compound, symmetry, theory, formation enthalpy [eV per atom]
Na₂PdIn₈, "P4/mmm, No. 123", r²SCAN, -0.25